With transition-state theory on RPBE//r²SCAN+rVV10, we obtain for the reaction O-H* + Si2H6 → O-SiH3* + SiH4 (first ligand exchange) on α-cristobalite SiO2(101) with 4.9 single silanols per nm² (1.63 nm² cell) (remark: r2SCAN+rVV10 missed its lab check on barriers; a lower path may exist) a log10 of the reaction rate per free site in s⁻¹ from the gas at 1 Torr and 100 °C of -24.7, a log10 of the reaction rate per free site in s⁻¹ from the gas at 1 Torr and 200 °C of -19.2, a log10 of the reaction rate per free site in s⁻¹ from the gas at 1 Torr and 300 °C of -15.5 and a log10 of the reaction rate per free site in s⁻¹ from the gas at 1 Torr and 400 °C of -13.0.
With transition-state theory on HSE06-D3(BJ)//r²SCAN+rVV10, we obtain for the etch step (*Si)2(*SiH)SiF + HF(g) → (*Si)(*SiH)SiF2 + *SiH (HF breaking the Si-Si back bond; biaxially strained by +2%) on Si(100)(2×1) with two H atoms per dimer (one on each Si) (in-plane cell area of 1.23 nm²) (remark: r2SCAN+rVV10 missed its lab check on barriers) a log10 of the reaction rate per free site in s⁻¹ from the gas phase at 1 Torr and 25 °C of -18.5, a log10 of the reaction rate per free site in s⁻¹ from the gas phase at 1 Torr and 250 °C of -9.3, a log10 of the reaction rate per free site in s⁻¹ from the gas phase at 1 Torr and 600 °C of -4.3, a log10 of the rate constant in s⁻¹ for reaction from the adsorbed state at 25 °C of -14.2, a log10 of the rate constant in s⁻¹ for reaction from the adsorbed state at 250 °C of -2.9 and a log10 of the rate constant in s⁻¹ for reaction from the adsorbed state at 600 °C of 3.1.